crystal & symmetry & system & theory & C44 [GPa] & isotropic Poisson ratio (VRH) & longitudinal acoustic velocity (polycrystalline average) [km/s] & transverse sound velocity v$_{t}$ of the polycrystalline aggregate [km/s] & θ$_{D}$^el [K] \\
\hline
HfZr$_{2}$N$_{3}$ & No. 164 & - & PET-OMAD-S (machine-learned potential) & 186.8 & 0.262 & 6.774 & 3.845 & 561.5 \\
LaSc$_{2}$S$_{4}$Cl & No. 123 & - & PET-MAD-S 1.6 (machine-learned potential) & 8.51 & 0.367 & 5.274 & 2.415 & 264.0 \\
Hf$_{2}$GeSiO$_{8}$ & No. 119 & cell parameters taken from Hf$_{2}$SnSiO$_{8}$ & DFT-PBEsol & 85.35 & 0.286 & 6.394 & 3.498 & 508.4 \\
Cd$_{3}$Mg$_{2}$S$_{4}$Se & No. 160 & - & PET-OMat-S (machine-learned potential) & 15.43 & 0.346 & 4.432 & 2.149 & 243.8 \\